We ran PET-MAD-S 1.6 (machine-learned potential) on AuLiPd2Sc2 (No. 38) and found that its modulus of rigidity (Hill average) is 39.14 GPa, its Young's modulus E in the Hill approximation is 102.8 GPa, its νH is 0.313, its isotropic aggregate VP is 4.200 km s⁻¹, its transverse acoustic velocity vT in polycrystalline form is 2.191 km s⁻¹ and its Debye temperature from elastic wave velocities is 282.8 K. We ran r²SCAN+SOC on ordered Mg0.5Cd0.5PtIn (No. 115) and found that its near-Fermi-level density of states (DOS, window half-width ≈ 0.2 eV) is 0.406 states/eV per atom. When Co3N (P6322) is calculated with PBEsol+DMFT, the highest long-lived on-site d-electron moment in the paramagnetic (PM) phase is 0.567 μB, the largest instantaneous d-electron local moment is 1.576 μB and the quasiparticle mass renormalisation is 2.168. We ran GGA-PBEsol on TiGeO4 (I41/a) and found that its softest optical mode frequency at q = 0 (negative if unstable) is 120.1 cm^-1, its directionally averaged lattice thermal conductivity κL at 300 K is 5.138 W/m·K, its lattice thermal conductivity κ⊥ (normal to c) at 300 K is 5.945 W/m·K, its lattice contribution to the c-axis thermal conductivity at 300 K is 3.525 W/m·K and its average lattice thermal conductivity of the isotopically pure crystal at 300 K is 5.166 W/m·K. When NiSi2 (Fm-3m) (+0.75% biaxial strain in the (110) plane) is calculated with DFT-LDA (remark: without LO-TO splitting), the highest phonon wavenumber at q = 0 (without LO–TO splitting) is 344 cm^-1. When Cu6TaVSe8 (P-4m2) is calculated with HSE, the formation energy per atom is -0.64 eV/atom. When AuAgTi6 (No. 200) is calculated with HISS, the volume is 16.4 Å^3/atom. When CdZnTe2 (Pmm2) is calculated with Stillinger-Weber (force field), the softest optical mode frequency at q = 0 (negative if unstable) is 31.86 cm^-1. When PdNi3Si8 (No. 221) is calculated with HSE (remark: doubtful: it includes the strain energy of another functional's geometry), the ΔH_mix relative to NiSi2 (Fm-3m) and PdSi2 (Fm-3m) is 14.98 meV/atom. We ran GGA-PBEsol on Zn3BeS2Se2 (No. 38) and found that its bulk modulus K is 74 GPa. When LaCO (C2/m) is calculated with r²SCAN, the lattice parameter a is 7.087 Å, the unit-cell parameter b is 4.003 Å, the unit-cell edge length c is 7.351 Å, the crystallographic density Dx is 5.341 g/cm³, the mean nearest-neighbour (NN) spacing is 2.018 Å and the average bond length from O to its 4 closest atoms is 2.418 Å. We ran HSE on ordered CaCdSi0.5Ge0.5 (No. 74) and found that its calculated band gap is 0.00 eV. When GaHg2AgS4 (No. 121) (under biaxial strain of -1% in the (001) plane) is calculated with GGA-PBEsol, the E(ε) − E(0) is 0.772 meV/atom and the mean in-plane normal stress in the tension-positive convention is -0.540 GPa. When Li2KAsBr6 (No. 148) is calculated with GAM, the mean high-frequency relative permittivity is 3.579, the directionally averaged long-wavelength refractive index is 1.892 and the optical birefringence (extraordinary minus ordinary) is -0.259. We ran r²SCAN+D3(BJ)-ATM on ScGa3O6 (No. 148) and found that its volume is 10.4 Å^3/atom. We ran SCAN+rVV10 on Cs4Cu3AgPo4 (I-42m) (remark: doubtful: it includes the strain energy of another functional's geometry) and found that its ΔH_mix relative to CsAgPo (P4/nmm) and CsCuPo (P4/nmm) is 6.178 meV/atom.